Calculated properties

a (110)-oriented AgBSe2 surface (I-42d) (8.0 Å thick layer) was studied in HSE06, where its specific surface energy equals 0.1 J/m^2.
Within SevenNet-l3i5+D3(BJ) (machine-learned potential), a (11-20)-oriented ScLuO3 surface (P63/mmc) (5.3 Å thick layer) is found to have a specific surface energy of 1.6 J/m^2.
The (100) surface of SrAu2SnS4 (I222) (9.7 Å film) was studied in SevenNet-l3i5 (machine-learned potential), where its specific surface energy equals 0.3 J/m^2.
Within MACE-MPA-0 (machine-learned potential), the (100) surface of Cd2ZnS2Te (Imm2) (6.2 Å film) (remark: doubtful: the cells may differ in a second way, such as a distortion that only some of them made, so their differences needn't come from the stated change) is found to have a specific surface energy of 0.3 J/m^2.
Within LDA, a (11-20)-oriented GaAlN2 surface (P3m1) (6.3 Å thick layer) (remark: doubtful: it includes the strain energy of another functional's geometry) is found to have a specific surface energy of 2.3 J/m^2.
The (100) surface of Y2Sb (P4/nmm) (4.4 Å film) was studied in HSE06 (remark: doubtful: it includes the strain energy of another functional's geometry), where its specific surface energy equals 1.0 J/m^2.
Within r2SCAN+rVV10, a (100)-oriented Ni2PdTi2 surface (P4/mbm) (13.5 Å thick layer) (remark: doubtful: it includes the strain energy of another functional's geometry) is found to have a specific surface energy of 2.6 J/m^2.
Within AM05, a (110)-oriented Mo5W4Nb surface (P4/mmm) (8.9 Å thick layer) (remark: doubtful: it includes the strain energy of another functional's geometry) is found to have a specific surface energy of 3.4 J/m^2.
a (10-11)-oriented Zn7Hf6 surface (R-3m) (13.3 Å thick layer) was studied in r2SCAN, where its specific surface energy equals 2.0 J/m^2.
a (010)-oriented KBr2 surface (C2/m) (7.4 Å thick layer) was studied in PET-OMat-S (machine-learned potential), where its specific surface energy equals 0.1 J/m^2.
a (010)-oriented BiAlCa2O6 surface (P21/c) (8.4 Å thick layer) was studied in LDA (remark: doubtful: it includes the strain energy of another functional's geometry), where its specific surface energy equals 1.5 J/m^2.
Within r2SCAN, a (11-20)-oriented Y2C surface (P-3m1) (8.9 Å thick layer) is found to have a specific surface energy of 1.3 J/m^2.
Within r2SCAN+rVV10, a (100)-oriented Ga2Ti2Mg surface (P4/mbm) (10.4 Å thick layer) (remark: doubtful: it includes the strain energy of another functional's geometry) is found to have a specific surface energy of 2.1 J/m^2.
Within LDA, a (100)-oriented CuRbO2 surface (Cmcm) (7.3 Å thick layer) (remark: doubtful: it includes the strain energy of another functional's geometry) is found to have a specific surface energy of 0.3 J/m^2.
Within SevenNet-l3i5 (machine-learned potential), a (10-10)-oriented SnNi surface (P63/mmc) (13.6 Å thick layer) is found to have a specific surface energy of 0.9 J/m^2.
Within r2SCAN+D3(BJ), a (10-10)-oriented Al3PAs2 surface (P63mc) (6.9 Å thick layer) is found to have a specific surface energy of 0.9 J/m^2.